DFT results

Within ωB97X-D3(BJ), gaseous SrCp2 (name: bis(cyclopentadienyl)strontium) is found to have a net atomic charge of strontium in the Hirshfeld scheme of 0.71 e and a Hirshfeld (stockholder) charge per cyclopentadienyl fragment of -0.35 e. Within ωB97X-D3(BJ), gaseous Sr(OH)2⁻ (doublet, anion of: dihydroxostrontium) is found to have a net atomic charge of strontium in the Hirshfeld scheme of 0.03 e, a net charge of each hydroxo group from Hirshfeld population analysis of -0.51 e, a Hirshfeld Nα − Nβ for the Sr atom of 0.98 and a Hirshfeld spin density on each hydroxide ligand of 0.01. gaseous Sr(C5Me5)2⁺ (doublet, cation of: bis(pentamethylcyclopentadienyl)strontium) was studied in ωB97X-D3(BJ), where its net atomic charge of strontium in the Hirshfeld scheme equals 0.70 e, its least positive Hirshfeld charge on one pentamethylcyclopentadienyl ligand equals -0.17 e, its most positive Hirshfeld charge on one pentamethylcyclopentadienyl ligand equals 0.48 e, its Hirshfeld Nα − Nβ for the Sr atom equals 0.05, its lowest Hirshfeld spin population on one pentamethylcyclopentadienyl ligand equals 0.00 and its highest Hirshfeld spin population on one pentamethylcyclopentadienyl ligand equals 0.95. Within ωB97X-D3(BJ), gaseous SrBr (name: strontium monobromide) is found to have a net atomic charge of strontium in the Hirshfeld scheme of 0.45 e, a net atomic charge of bromine in the Hirshfeld scheme of -0.45 e, a Hirshfeld Nα − Nβ for the Sr atom of 0.97 and a Hirshfeld Nα − Nβ for the Br atom of 0.03.